DFT results

[r²SCAN + spin-orbit coupling] C13H20BrNO4 [P-1]: spin splitting ΔEVB = 0.00 meV, valence-band spin-splitting coefficient α = 0.00 eV Å, spin splitting of the conduction band = 0.00 meV, coefficient α of the linear-in-k spin splitting in the conduction band = 0.00 eV Å
[r²SCAN + spin-orbit coupling] AsNa2Te2 [P2_12_12_1]: spin splitting ΔEVB = 65 meV, spin splitting of the conduction band = 23 meV